Simulation summary

Formula, Case, Theory, Remark, Initial-state Zn 1s binding-energy shift (relative to its element's mean in the defect-free film) [eV], Initial-state Zn 1s binding-energy shift (relative to the same atom without the defect) [eV]
amorphous Ga-Zn-O with Ga:Zn = 2:1, "Zn atom (bonded to 4 O; 2.86 Å from the defect) at an O vacancy (charge +2; the missing O was bonded to 1 Ga and 2 Zn; nearest metals Ga at 1.9 Å, Zn at 2.9 Å, Ga at 2.9 Å, Zn at 3.0 Å and Zn at 3.1 Å)", r2SCAN meta-GGA, "not checked against measurements; a learned potential made the glass; without the cell's charged background, about 0.2 eV higher per unit of positive charge; with the core hole its sign may differ", 0.25, 0.33